Simulation summary

When a top In atom (originally bonded to 5 O) carrying 3 Cl and 1 CO (the surface has 3 H on its O atoms) on clean In2O3(111) slab with the bixbyite structure (1.78 nm² surface cell) is calculated with r2SCAN+rVV10 (remark: a state may be metastable), the QTAIM charge of the In atom is 1.76 e, the combined Bader charge of the ligands is -1.89 e, the outward shift of the In atom is 2.44 Å, the shortest surface bond of the In atom is 2.01 Å and the remaining surface coordination of the In atom, ligands excluded is 1.

When a top In atom (originally bonded to 6 F) carrying 2 hfac (the surface has 2 F fewer) on InF3(01-12) (1.17 nm² cell) is calculated with r2SCAN+rVV10 (remark: a state may be metastable; crowded by its periodic images), the QTAIM charge of the In atom is 2.23 e, the combined Bader charge of the ligands is -1.40 e, the outward shift of the In atom is 0.20 Å, the shortest surface bond of the In atom is 2.05 Å and the remaining surface coordination of the In atom, ligands excluded is 4.